First-principles data

nonpolar Pbcn phase of HfO2 with 3.12% cation-site Gd and 1.56% anion-site F substitution, stress-free, one quasi-random Hf31GdO63F cell by LDA (remark: not checked against measurements) => energy relative to the polar Pca21 phase 127.3 meV per formula unit
C-doped t-HfO2 (P42/nmc, 6.25% C on cation sites), stress-free, one quasi-random Hf30C2O64 cell by r2SCAN+rVV10 (remark: this method missed its lab check; the tetragonal cell is distorted, and is tetragonal only on average) => energy relative to the polar Pca21 phase 24.3 meV per formula unit
tetragonal (P42/nmc) HfO2 with Al on 12.5% of the cation sites and compensating vacancies on 3.12% of the O sites, stress-free, one quasi-random Hf28Al4O62 cell by HSE06 on r2SCAN+rVV10 geometries (remark: the same calculation in r2SCAN+rVV10 missed its lab check; a more distorted form of the stress-free polar phase is lower; the tetragonal cell is distorted, and is tetragonal only on average) => energy relative to the polar Pca21 phase -52.6 meV per formula unit
tetragonal P42/nmc HfO2 with In and Nb substituting 3.12% and 3.12% of the cations, respectively, stress-free, one quasi-random Hf30InNbO64 cell by HSE06 on r2SCAN+rVV10 geometries (remark: the same calculation in r2SCAN+rVV10 missed its lab check) => energy relative to the polar Pca21 phase 68.6 meV per formula unit
Cd:HfO2 in the antipolar Pbca phase, 9.38 cation% Cd, with compensating V_O on 4.69% of O sites, stress-free, one quasi-random Hf29Cd3O61 cell by LDA (remark: not checked against measurements) => energy relative to the polar Pca21 phase -11.7 meV per formula unit
Sn-doped t-ZrO2 (P42/nmc, 12.5% Sn on cation sites), stress-free, one quasi-random Zr28Sn4O64 cell by r²SCAN (remark: the same calculation in r2SCAN+rVV10 missed its lab check) => energy relative to the polar Pca21 phase 20.9 meV per formula unit
P21/c ZrO2 with 3.12% of the cations replaced by La and 3.12% by Ta, stress-free, one quasi-random Zr30LaTaO64 cell by r²SCAN (remark: not checked against measurements) => energy relative to the polar Pca21 phase -40.8 meV per formula unit
monoclinic Hf0.5Zr0.5O2 of space group P21/c doped with Gd (6.25% of cation sites) and Si (3.12% of cation sites), compensated by vacancies on 1.56% of O sites, stress-free, one quasi-random Zr15Hf14Gd2SiO63 cell by r²SCAN (remark: not checked against measurements) => energy relative to the polar Pca21 phase -40.6 meV per formula unit
t-phase (P42/nmc) HfO2 with an uncompensated O-vacancy concentration of 6.25% of O sites, stress-free, Hf32O60 cell by HSE06 on r2SCAN+rVV10 geometries (remark: the same calculation in r2SCAN+rVV10 missed its lab check; the tetragonal cell is distorted, and is tetragonal only on average) => energy relative to the polar Pca21 phase 56.0 meV per formula unit
Hf0.5Zr0.5O2:Ga (18.8 cat%) in the monoclinic P21/c phase with compensating V_O on 4.69% of sites, stress-free, one quasi-random Hf13Zr13Ga6O61 cell by HSE06 on r2SCAN+rVV10 geometries (remark: not checked against measurements) => energy relative to the polar Pca21 phase -89.2 meV per formula unit
antipolar orthorhombic (Pbca) ZrO2 with Bi on 6.25% of the cation sites and compensating vacancies on 1.56% of the O sites, stress-free, one quasi-random Zr30Bi2O63 cell by LDA (remark: not checked against measurements) => energy relative to the polar Pca21 phase -8.0 meV per formula unit
antipolar orthorhombic HfO2 (space group Pbca) with substitutional molybdenum at 6.25% of cation sites and charge-compensating vacancies at 3.12% of cation sites, stress-free, one quasi-random Hf29Mo2O64 cell by LDA (remark: not checked against measurements) => energy relative to the polar Pca21 phase -13.0 meV per formula unit
Pbcn Hf0.5Zr0.5O2 doped with W on 6.25% of cation sites, charge-compensated by vacancies on 3.12% of cation sites, stress-free, one quasi-random Zr15Hf14W2O64 cell by GGA-PBEsol (remark: not checked against measurements) => energy relative to the polar Pca21 phase 65.4 meV per formula unit
HfO2 with the monoclinic P21/c structure and 6.25% cationic substitution by Sn, stress-free, one quasi-random Hf30Sn2O64 cell by r²SCAN (remark: not checked against measurements) => energy relative to the polar Pca21 phase -57.2 meV per formula unit
antipolar o-Hf0.5Zr0.5O2 (Pbca) with 6.25% of cation sites occupied by Gd and 6.25% by Ta, stress-free, one quasi-random Hf14Zr14Gd2Ta2O64 cell by r2SCAN+rVV10 (remark: not checked against measurements) => energy relative to the polar Pca21 phase -17.1 meV per formula unit
nonpolar Pbcn phase of HfO2 with 6.25% cation-site Sc and 3.12% anion-site F substitution, stress-free, one quasi-random Hf30Sc2O62F2 cell by HSE06 on r2SCAN+rVV10 geometries (remark: not checked against measurements) => energy relative to the polar Pca21 phase 3.6 meV per formula unit
tetragonal (P42/nmc) HfO2 with In on 12.5% of the cation sites and Nb on 12.5% of the cation sites, stress-free, one quasi-random Hf24In4Nb4O64 cell by GGA-PBEsol (remark: the same calculation in r2SCAN+rVV10 missed its lab check; the tetragonal cell is distorted, and is tetragonal only on average) => energy relative to the polar Pca21 phase 46.1 meV per formula unit
tin-doped o-HfO2 (Pbcn), dopant content 18.8% of cation sites, stress-free, one quasi-random Hf26Sn6O64 cell by r2SCAN+rVV10 (remark: not checked against measurements) => energy relative to the polar Pca21 phase -5.2 meV per formula unit
Gd:HfO2 in the antipolar Pbca phase, 12.5 cation% Gd, with compensating V_O on 3.12% of O sites, stress-free, one quasi-random Hf28Gd4O62 cell by GGA-PBEsol (remark: not checked against measurements) => energy relative to the polar Pca21 phase -2.2 meV per formula unit
C-doped t-HfO2 (P42/nmc, 3.12% C on cation sites), stress-free, one quasi-random Hf31CO64 cell by HSE06 on r2SCAN+rVV10 geometries (remark: the same calculation in r2SCAN+rVV10 missed its lab check; the tetragonal cell is distorted, and is tetragonal only on average) => energy relative to the polar Pca21 phase 47.7 meV per formula unit
tetragonal ZrO2 (P42/nmc) with cation sites 6.25% occupied by La and O sites 1.56% vacant for compensation and 1.56% vacant uncompensated, stress-free, one quasi-random Zr30La2O62 cell by LDA (remark: the same calculation in r2SCAN+rVV10 missed its lab check) => energy relative to the polar Pca21 phase -21.0 meV per formula unit
monoclinic (P21/c) ZrO2 with Cr on 12.5% of the cation sites and compensating vacancies on 3.12% of the O sites, stress-free, one quasi-random Zr28Cr4O62 cell by LDA (remark: not checked against measurements) => energy relative to the polar Pca21 phase -45.7 meV per formula unit
monoclinic (P21/c) ZrO2 with La on 6.25% of the cation sites and compensating vacancies on 1.56% of the O sites, stress-free, one quasi-random Zr30La2O63 cell by r²SCAN (remark: not checked against measurements) => energy relative to the polar Pca21 phase -23.6 meV per formula unit
Ni-doped tetragonal (P42/nmc) ZrO2 with Ni on 6.25% of cation sites and compensating vacancies on 3.12% of O sites, stress-free, one quasi-random Zr30Ni2O62 cell by r2SCAN+rVV10 (remark: this method missed its lab check) => energy relative to the polar Pca21 phase -19.2 meV per formula unit
HfO2 (monoclinic, P21/c) with an overall Y cation-site occupancy of 6.25%, a compensating O-site vacancy fraction of 1.56% and dopants filling in sequence consecutive cation planes parallel to the polar phase's ac plane, stress-free, Hf30Y2O63 cell by HSE06 on r2SCAN+rVV10 geometries (remark: not checked against measurements) => energy relative to the polar Pca21 phase -62.6 meV per formula unit
monoclinic ZrO2 of space group P21/c doped with Al (12.5% of cation sites) and Ti (6.25% of cation sites), compensated by vacancies on 3.12% of O sites, stress-free, one quasi-random Zr26Al4Ti2O62 cell by r2SCAN+rVV10 (remark: not checked against measurements) => energy relative to the polar Pca21 phase -41.6 meV per formula unit
Zn:HfO2 in the non-polar Pbcn phase, with Zn on 9.38% of cation sites and compensating V_O on 4.69% of O sites, stress-free, one quasi-random Hf29Zn3O61 cell by HSE06 on r2SCAN+rVV10 geometries (remark: not checked against measurements) => energy relative to the polar Pca21 phase 59.9 meV per formula unit
monoclinic (P21/c) HfO2 with Al on 6.25% of the cation sites, Ti on 3.12% of the cation sites and compensating vacancies on 1.56% of the O sites, stress-free, one quasi-random Hf29Al2TiO63 cell by LDA (remark: not checked against measurements) => energy relative to the polar Pca21 phase -41.1 meV per formula unit
ZrO2:Y (6.25 cat%) in the monoclinic P21/c phase with compensating V_O on 1.56% of sites, stress-free, one quasi-random Zr30Y2O63 cell by r2SCAN+rVV10 (remark: not checked against measurements) => energy relative to the polar Pca21 phase -25.3 meV per formula unit
tetragonal P42/nmc ZrO2 with In and Ta substituting 6.25% and 6.25% of the cations, respectively, stress-free, one quasi-random Zr28In2Ta2O64 cell by r²SCAN (remark: the same calculation in r2SCAN+rVV10 missed its lab check) => energy relative to the polar Pca21 phase 33.5 meV per formula unit
tetragonal Hf0.5Zr0.5O2 (P42/nmc) with cation sites 3.12% occupied by Ca and O sites 1.56% vacant for compensation and 1.56% vacant uncompensated, stress-free, one quasi-random Zr16Hf15CaO62 cell by LDA (remark: the same calculation in r2SCAN+rVV10 missed its lab check) => energy relative to the polar Pca21 phase 17.1 meV per formula unit
antipolar orthorhombic (Pbca) ZrO2 with Y on 6.25% of the cation sites, Ge on 3.12% of the cation sites and compensating vacancies on 1.56% of the O sites, stress-free, one quasi-random Zr29Y2GeO63 cell by r²SCAN (remark: not checked against measurements) => energy relative to the polar Pca21 phase -2.8 meV per formula unit